formula; symmetry; case; functional; remark; result; experiment
SrInCrF6; P-31c; -; r²SCAN; -; largest spin moment on one atom 2.870 μB; -
Mo2Ru3; P-3m1; -; vdW-DF-C09; -; density of states within about 0.2 eV of the Fermi level 1.002 states/eV per atom; -
W₄S₅Se₃; #8; Cm configuration, 45% heteroatomic pairs; r²SCAN; doubtful: it includes the strain energy of another functional's geometry; energy relative to the Cm order with 35% unlike pairs -6.214 meV/atom; -
cubic perovskite LiTaO₃; -; -; GW (G0W0 from LDA); -; calculated band gap 3.94 eV; LiTaO3 (R3c): band gap = 4.7 eV
Au; #139; -; PET-OMat-S (machine-learned potential); doubtful: it relaxed to a cell whose proportions differ from the given one's by over 8%; "elastic constant C44 36.44 GPa; Poisson's ratio (Hill average) 0.454"; Au (phase not stated): Poisson's ratio = 0.42 (298 K, 99.8% purity)
TiTaTe₄; #164; -3% [112̄0] uniaxial strain; PBE+D3(BJ); -; "density of states within about 0.2 eV of the Fermi level 0.609 states/eV per atom; energy relative to the unstrained cell 6.883 meV/atom; uniaxial stress, positive in tension -2.724 GPa"; -
MgPdTe₄; #14; (010) biaxial strain, ε = -0.5%; GGA-PBEsol; -; volume 26.2 Å³ per atom; -
MnTe; #166; -; GGA-PBEsol; -; "density 6.679 g/cm³; mean distance to the nearest neighbour 2.831 Å; lattice constant a 3.987 Å; lattice constant c 9.891 Å; mean distance from the Te site to its 6 nearest neighbours 2.831 Å"; MnTe (hexagonal, P63/mmc): density = 6 g/cm³ (298 K)